Simulation summary

We ran HSE on a defect pair of a lithium dopant on a gallium site and a magnesium dopant on a gallium site in wurtzite gallium nitride (P6$_3$mc) (charge -1, spin 1, about Cs symmetry, nucleus: N with 3 Ga at 1.96 Å and 1 Li at 2.27 Å, 3.55 Å from the atom with the most spin) and found that its principal ¹⁴N hyperfine value (smallest in size) is -4.59 MHz, its principal ¹⁴N hyperfine value (middle in size) is -4.79 MHz, its principal ¹⁴N hyperfine value (largest in size) is 48.9 MHz and its core-polarization part of the isotropic ¹⁴N hyperfine coupling is -18.1 MHz.